DFT results

| Formula | Case | Theory | Remark | Overall barrier including desorption (largest rise from any state to a later one) [eV] |
|---|---|---|---|---|
| surface-fluorinated α-Al2O3(0001), 10.2 F nm⁻² | ligand transfer F* + Al(CH3)3 → CH3* + AlF(CH3)2, which hands CH3 to a top Al atom (originally bonded to 2 O and 2 F; already with 1 CH3 in place of as many F), cell area 1.37 nm² | r²SCAN+rVV10 | this method missed its lab check on barriers; a higher saddle may lie on the way; a lower path may exist; a more strongly bound state lies off this path; the ligand ends on another atom; the saddle may be that of another motion; the starting surface has a lower form | 1.01 |